First-principles data

crystal & case & theory & remark & result \\
\hline
amorphous oxide of In and Zn in the atomic ratio 1:5 & O atom (bonded to 4 Zn; 2.60 Å from the defect) at interstitial H (charge -1; as H on metal; nearest metals Zn at 1.7 Å, Zn at 1.7 Å, Zn at 1.7 Å, Zn at 3.3 Å and Zn at 3.4 Å) & r²SCAN & such values missed their lab check; a learned potential made the glass; usually not the lowest form at this charge & ¹⁷O quadrupolar coupling constant C_Q 2.67 MHz; η (EFG) 0.59 \\
amorphous indium gallium zinc oxide with an atomic ratio of In:Ga:Zn = 3:2:1 & O atom (bonded to 4 In at 2.09 to 2.25 Å), non-defective cell, melt-quench realization 6 & LAK on r²SCAN geometries & such values missed their lab check; a learned potential made the glass & ¹⁷O quadrupolar coupling constant C_Q -1.56 MHz \\
Ga$_{2}$O$_{3}$ in the amorphous state & O atom (bonded to 3 Ga; 2.92 Å from the defect) at an O vacancy (charge 0; the missing O was bonded to 3 Ga; nearest metals Ga at 1.5 Å, Ga at 1.6 Å, Ga at 2.1 Å, Ga at 3.2 Å and Ga at 3.4 Å) & HSE06 on r²SCAN geometries & such values missed their lab check; a learned potential made the glass; the sign means little, as η is near 1 & ¹⁷O quadrupolar coupling constant C_Q 3.95 MHz \\
amorphous oxide of In and Zn in the atomic ratio 1:2 & O atom (bonded to 4 Zn; 3.68 Å from the defect) at interstitial H (charge -1; as a hydroxyl; nearest metals Zn at 2.2 Å, Zn at 2.4 Å, Zn at 2.5 Å, Zn at 2.5 Å and Zn at 2.6 Å) & r²SCAN & such values missed their lab check; a learned potential made the glass; it may ionize in a larger cell; metals trap two of the electrons, and in HSE06 such forms are almost never as stable as charge +1; includes a lasting rearrangement of the glass & ¹⁷O quadrupolar coupling constant C_Q -3.58 MHz; η (EFG) 0.34 \\
amorphous Ga-Zn oxide (Ga:Zn = 1:5) & O atom (bonded to 2 Ga and 2 Zn; 3.21 Å from the defect) at interstitial H (charge -1; as H on metal; nearest metals Zn at 1.6 Å, Zn at 1.7 Å, Zn at 2.5 Å, Zn at 3.0 Å and Ga at 3.0 Å) & LAK on r²SCAN geometries & such values missed their lab check; a learned potential made the glass; usually not the lowest form at this charge; includes a lasting rearrangement of the glass & ¹⁷O quadrupolar coupling constant C_Q 2.95 MHz \\
amorphous oxide of In and Ga in the atomic ratio 2:1 & O atom (bonded to 3 In and 1 Ga at 1.98 to 2.32 Å), non-defective cell, melt-quench realization 8 & r²SCAN with semicore states & such values missed their lab check; a learned potential made the glass & ¹⁷O quadrupolar coupling constant C_Q 3.02 MHz \\
amorphous indium gallium zinc oxide with an atomic ratio of In:Ga:Zn = 1:1:4 & O atom (bonded to 1 Ga and 3 Zn at 1.86 to 2.05 Å), non-defective cell, melt-quench realization 5 & LAK on r²SCAN geometries & such values missed their lab check; a learned potential made the glass & ¹⁷O quadrupolar coupling constant C_Q -2.32 MHz \\
amorphous oxide of Ga and Zn in the atomic ratio 1:2 & O atom (bonded to 2 Ga and 1 Zn; 3.83 Å from the defect) at interstitial H (charge -1; as a hydroxyl; nearest metals Zn at 2.3 Å, Zn at 2.4 Å, Zn at 2.6 Å, Zn at 2.7 Å and Ga at 3.0 Å) & r²SCAN & such values missed their lab check; a learned potential made the glass; metals trap two of the electrons, and in HSE06 such forms are almost never as stable as charge +1; includes a lasting rearrangement of the glass & ¹⁷O quadrupolar coupling constant C_Q 5.07 MHz; η (EFG) 0.42 \\